Computed values

tetragonal WSi2, biaxially strained by -0.5% in the (001) plane by LDA => average DOS within approximately ±0.4 eV of the Fermi level 0.133 states/eV per atom